DFT results

Task: estimate the DFT-r2SCAN result for rhombohedral Cd5MgTe7Zn in #160.
Answer: harmonic average of the effective mass of holes over crystal directions 0.279 m_0

Task: estimate the SevenNet-l3i5 (machine-learned potential) result for cubic Cu2LuMg in #225.
Answer: K0 81 GPa